pyroxene-type BiGaO₃, +2.4% [001] uniaxial strain by r2SCAN+D4 -> mean electronic dielectric constant ε∞ 4.749, n_avg (long-wavelength limit, mean over directions) 2.179
ordered Ga₀.₇₅Al₀.₂₅P₀.₅As₀.₅ (space group Pmm2) by PBEsol (remark: doubtful) -> mean electronic dielectric constant ε∞ 11.13, n_avg (long-wavelength limit, mean over directions) 3.336
ordered Cd₀.₂Mg₀.₆Zn₀.₂S₀.₄Te₀.₆ (space group Cm) by PBEsol (remark: doubtful) -> mean electronic dielectric constant ε∞ 6.224, n_avg (long-wavelength limit, mean over directions) 2.495
SbAsN₆ (space group R3), +1% [11-20] uniaxial strain by EV93 (remark: doubtful) -> mean electronic dielectric constant ε∞ 9.167, n_avg (long-wavelength limit, mean over directions) 3.028
BeSiSb2 (space group I-42d) by PBEsol (remark: doubtful) -> mean electronic dielectric constant ε∞ 13.78, n_avg (long-wavelength limit, mean over directions) 3.712
Cs₂AuAs (cesium gold arsenide) (space group Cmcm) by r2SCAN (remark: doubtful) -> mean electronic dielectric constant ε∞ 6.343, n_avg (long-wavelength limit, mean over directions) 2.518
Rb₂MgCl₄ (rubidium magnesium chloride) (space group I4/mmm) by r2SCAN+D3(BJ)-ATM -> mean electronic dielectric constant ε∞ 2.503, n_avg (long-wavelength limit, mean over directions) 1.582, ne − no -0.010
CdPbSe2 (space group C2/m) by PBEsol (remark: doubtful) -> mean electronic dielectric constant ε∞ 18.15, n_avg (long-wavelength limit, mean over directions) 4.260
CaMg₂Al₂Se₆ (calcium magnesium aluminum selenide) (space group P1) by r2SCAN+D3(BJ) -> mean electronic dielectric constant ε∞ 4.522, n_avg (long-wavelength limit, mean over directions) 2.126
Sr₂AuBiO₆ (strontium gold bismuth oxide) (space group C2/m) by r2SCAN+D3(BJ)-ATM -> mean electronic dielectric constant ε∞ 4.952, n_avg (long-wavelength limit, mean over directions) 2.225
BSb (space group P6₃mc) by PBEsol (remark: doubtful) -> mean electronic dielectric constant ε∞ 11.11, n_avg (long-wavelength limit, mean over directions) 3.333
Cu₂GaScS₄ (copper gallium scandium sulfide) (space group I-42m), fixed Cu₂GaAlS₄ cell by PBEsol (remark: doubtful) -> mean electronic dielectric constant ε∞ 8.637, n_avg (long-wavelength limit, mean over directions) 2.939
MgCl₂ (magnesium chloride) (space group I-42d) by PBEsol -> mean electronic dielectric constant ε∞ 2.318, n_avg (long-wavelength limit, mean over directions) 1.522, ne − no 0.007; vs experiment: MgCl2 (chloromagnesite): refractive index 1.675 (at 589 nm, anisotropic crystal)
AuInTe2 (space group P1), +0.8% biaxial strain in the (001) plane by PBEsol (remark: doubtful) -> mean electronic dielectric constant ε∞ 15.70, n_avg (long-wavelength limit, mean over directions) 3.962; vs experiment: AuInTe2 (chalcopyrite, I-42d): refractive index 3.3 (film, at 650 nm)
SrHfO₃ (strontium hafnium oxide) (space group C2/m) by PBEsol -> mean electronic dielectric constant ε∞ 3.956, n_avg (long-wavelength limit, mean over directions) 1.989
CsC4N3 (space group P-1) by r2SCAN -> mean electronic dielectric constant ε∞ 2.141, n_avg (long-wavelength limit, mean over directions) 1.463
AlAs (aluminum arsenide) by PBEsol -> mean electronic dielectric constant ε∞ 9.547, n_avg (long-wavelength limit, mean over directions) 3.090, ne − no 0.000; vs experiment: electronic permittivity 8.16 (zincblende), refractive index 3.2 (zincblende, 298 K)
TiO₂-II, (001) in-plane biaxial strain of -1.5% by BLYP+U -> mean electronic dielectric constant ε∞ 6.546, n_avg (long-wavelength limit, mean over directions) 2.558; vs experiment: unstrained TiO2 (phase not stated): refractive index 2.5 (white pigment); unstrained TiO2 (rutile, P42/mnm): electronic permittivity 7
RbHCl₂ (space group I4/mcm) by r2SCAN -> mean electronic dielectric constant ε∞ 2.405, n_avg (long-wavelength limit, mean over directions) 1.551, ne − no -0.110
RbKAuP (rubidium potassium gold phosphide) (space group P2₁/m) by PBEsol (remark: doubtful) -> mean electronic dielectric constant ε∞ 6.994, n_avg (long-wavelength limit, mean over directions) 2.645
KMgCuS₂ (potassium magnesium copper sulfide) (space group P2/c), +4.5% shear deformation between [001] and [010] by PBEsol -> mean electronic dielectric constant ε∞ 4.481, n_avg (long-wavelength limit, mean over directions) 2.117
Na₂SrCdCl₆ (sodium strontium cadmium chloride) (space group Fm-3m) by AK13 -> mean electronic dielectric constant ε∞ 2.185, n_avg (long-wavelength limit, mean over directions) 1.478, ne − no 0.000
TeSeO₄ (space group C222₁) by PBEsol -> mean electronic dielectric constant ε∞ 5.757, n_avg (long-wavelength limit, mean over directions) 2.399
Mg₃HfZr₂Ir₃Al₃ (space group Imm2) by PBEsol -> mean electronic dielectric constant ε∞ 19.00, n_avg (long-wavelength limit, mean over directions) 4.359
Mg4SiGeO8 (space group I-4) by PBEsol -> mean electronic dielectric constant ε∞ 2.962, n_avg (long-wavelength limit, mean over directions) 1.721, ne − no -0.013
SrAgPO₄ (space group Cmcm) by r2SCAN+D4 -> mean electronic dielectric constant ε∞ 3.183, n_avg (long-wavelength limit, mean over directions) 1.784
Cu₃YAl₂O₆ (copper yttrium aluminum oxide) (space group C2/m) by PBEsol -> mean electronic dielectric constant ε∞ 5.621, n_avg (long-wavelength limit, mean over directions) 2.371
Ba₃MgO₄ (barium magnesium oxide) (space group Cmmm) by LDA -> mean electronic dielectric constant ε∞ 4.293, n_avg (long-wavelength limit, mean over directions) 2.072
BaSeI (space group Immm) by PBEsol+D3(BJ) -> mean electronic dielectric constant ε∞ 4.164, n_avg (long-wavelength limit, mean over directions) 2.041
BaO (barium oxide) (space group F-43m) by r2SCAN+D3(BJ)-ATM -> mean electronic dielectric constant ε∞ 3.555, n_avg (long-wavelength limit, mean over directions) 1.885, ne − no 0.000; vs experiment: BaO (Fm-3m): electronic permittivity 4 (square of refractive index), refractive index 1.98 (at 589 nm, made by fusion)
Li₃BrI₂ (space group I4/mmm) by r2SCAN+D3(BJ) -> mean electronic dielectric constant ε∞ 3.580, n_avg (long-wavelength limit, mean over directions) 1.892, ne − no -0.017
Ag4C2S5O (space group P1) by PBEsol (remark: doubtful) -> mean electronic dielectric constant ε∞ 7.617, n_avg (long-wavelength limit, mean over directions) 2.760